Calculated properties

M-phase (P21/c) HfO2 (-101) film with 16 layers of metal ions and vacuum on both sides, no adsorbates by one-shot HSE06 on r²SCAN+rVV10 orbitals and geometries (remark: not checked against measurements; the k-mesh can miss a band edge) → electron affinity from the bulk CBM, averaged over both surfaces 1.96 eV
free-standing ZrO2 slab (parent phase: polar orthorhombic Pca21, orientation: (100), cation layers: 2), c as the polar axis, 2 O removed from each side per 26 Å² cell, 2 F added for every O removed by one-shot HSE06 on r²SCAN+rVV10 orbitals and geometries (remark: not checked against measurements; the k-mesh can miss a band edge) → electron affinity from the bulk CBM, averaged over both surfaces 4.75 eV
free-standing (001) slab of tetragonal (P42/nmc) Hf0.5Zr0.5O2 with 6 cation layers, indexed on a 3.6 × 3.6 × 5.2 Å cell, Hf and Zr in alternate planes, at +3% biaxial strain, bare, held to its symmetry by r²SCAN+rVV10 (remark: not checked against measurements; keeps its phase only while its symmetry is held; the k-mesh can miss a band edge) → electron affinity from the bulk CBM, averaged over both surfaces 3.62 eV